Relaxed structures from a DFT study of the reaction O-Ta(NMe2)4* → O-TaH(NMe2)3* + MeN=CH2 (β-hydride elimination; following O-H* + Ta(NMe2)5 → O-Ta(NMe2)4* + HNMe2; the grafted Ta is bonded to one O of the surface) on α-cristobalite SiO2(101) with 4.9 single silanols per nm²

They can include metastable forms, forms that only their symmetry keeps from distorting, and reference structures, such as a clean host or a free molecule. Many lattices were held, and may come from another functional. Learned potentials proposed many of the starting structures, and made any amorphous part.

A slab (6 C, 34 H, 3 N, 64 O, 32 Si and 1 Ta atoms), relaxed in r2SCAN+rVV10 with the first 40 atoms held:
140
Lattice="12.8567 0 0 -2.0524 12.6918 0 0 0 27.5" pbc="T T F"
H 7.08 2.814 6
H 3.353 5.987 6
H -0.375 9.16 6
H 8.755 12.333 6
H 1.73 0.184 6.474
H 10.859 3.357 6.474
H 7.132 6.53 6.474
H 3.405 9.703 6.474
O 5.86 1.102 7.332
O 2.133 4.275 7.332
O 11.262 7.448 7.332
O 7.535 10.621 7.332
Si 6.589 2.542 7.355
Si 2.862 5.715 7.355
Si -0.866 8.888 7.355
Si 8.264 12.061 7.355
Si 2.254 0.294 7.843
O 9.266 0.518 7.774
Si 11.383 3.467 7.843
O 5.539 3.691 7.774
Si 7.656 6.64 7.843
O 1.812 6.864 7.774
Si 3.929 9.813 7.843
O 10.942 10.037 7.774
O 0 2.816 7.898
O 9.129 5.989 7.898
O 5.402 9.162 7.898
O 1.675 12.335 7.898
Si 5.232 0.017 8.345
O 2.383 1.84 8.29
Si 1.505 3.19 8.345
O 11.512 5.013 8.29
Si 10.634 6.363 8.345
O 7.785 8.186 8.29
Si 6.907 9.536 8.345
O 4.058 11.358 8.29
O 7.806 2.577 8.414
O 4.078 5.75 8.414
O 0.351 8.923 8.414
O 9.48 12.096 8.414
Si 5.376 4.889 8.848
Si 9.106 1.719 8.852
O 10.407 2.676 8.865
O 6.678 5.847 8.867
Si 1.655 8.066 8.857
O 2.953 9.025 8.864
Si 10.782 11.239 8.855
O -0.775 12.198 8.865
O 5.244 0.695 9.805
O 1.521 3.839 9.821
O 10.626 7 9.83
O 6.906 10.179 9.823
O 8.925 1.138 10.349
O 5.168 4.267 10.323
O 1.5 7.496 10.364
O 10.613 10.673 10.361
Si 4.558 0.469 11.239
O -0.001 2.244 11.248
O 1.73 11.736 11.216
Si 0.825 3.64 11.256
O 9.148 5.423 11.327
Si 9.96 6.825 11.289
O 5.416 8.61 11.325
Si 6.236 10.008 11.279
O 3.525 1.67 11.566
O -0.161 4.877 11.569
O 8.974 8.066 11.601
O 5.238 11.244 11.569
Si 9.369 1.395 11.884
Si 5.641 4.522 11.85
Si 1.952 7.74 11.905
Si 11.072 10.93 11.896
O 7.101 3.894 12.117
O 5.772 6.101 12.127
O 10.832 0.779 12.192
O 9.503 2.969 12.213
O 3.413 7.141 12.233
O 2.055 9.316 12.244
O -0.315 10.336 12.194
O -1.68 12.509 12.226
O 5.71 0.512 12.367
Si 12.381 1.18 12.381
O 1.973 3.64 12.399
Si 8.631 4.319 12.4
O 11.141 6.843 12.397
Si 4.988 7.48 12.409
O 7.419 10.041 12.382
Si 1.242 10.703 12.373
Si 3.305 2.781 12.728
Si -0.394 5.978 12.74
O 8.299 0.652 12.844
O 4.573 3.781 12.821
O 0.874 6.98 12.846
Si 8.741 9.182 12.762
Si 4.976 12.332 12.75
O 10.013 10.179 12.859
O 1.532 11.395 13.826
O -0.227 1.839 13.856
O 8.764 4.885 13.914
O 5.476 7.905 13.891
H 2.477 11.513 14.027
O 2.96 2.051 14.146
O 4.655 11.598 14.135
H 0.696 1.831 14.154
H -0.417 4.316 14.243
O -0.709 5.231 14.151
H 9.635 5.186 14.2
O 8.528 8.498 14.217
H 3.384 1.205 14.33
H 7.688 8.021 14.3
H 5.218 8.7 14.415
H 8.603 12.042 14.584
H 9.334 1.475 15.039
H 2.841 9.813 15.414
H 3.355 8.123 15.465
H 8.211 10.599 15.537
C 8.256 11.691 15.564
N 6.957 12.249 15.866
C 8.95 1.006 15.951
C 3.444 9.091 15.975
N 4.844 9.512 16.042
H 7.906 1.341 16.075
Ta 5.201 11.487 16.075
H 3.832 12.586 16.228
H 8.996 11.993 16.318
H 5.632 7.616 16.509
H 9.515 1.375 16.817
C 5.64 8.641 16.899
H 6.681 8.979 16.922
H 3.004 8.981 16.976
H 5.261 8.632 17.931
N 5.232 11.613 18.08
H 3.22 10.98 18.178
H 7.195 12.277 18.41
C 4.019 11.336 18.834
C 6.265 12.125 18.958
H 3.649 12.239 19.341
H 8.021 0.388 19.42
H 4.197 10.571 19.604
H 6.461 11.418 19.777
